Compound  Case  Theory  Remark  C–H bond distance in the adsorbate [Å]
CH4 on CH3-covered, Si-terminated CoSi2(111) (CH3 coverage 5.4 nm⁻²)  1.12 nm² surface supercell  rev-vdW-DF2  the surface itself rearranges  1.10